Compound; Space group; Theory; Volume [Å³/atom]
Sc2Fe3Si3; P4/nmm; r²SCAN; 14.9
NiIn2O5; P21/c; r2SCAN+U; 11.3
TiFe2GaC2; P63/mmc; GGA-PBEsol; 10.2
LaCo2F7; P21; r2SCAN+U; 12.8
YAuRu2O6; P-1; r²SCAN; 13.0
BaY2WTe6; P-3m1; r²SCAN; 32.8
Ag2InSbO6; P2/m; r2SCAN+rVV10; 12.9
RuSi2O7; I4/m; r2SCAN+rVV10; 13.6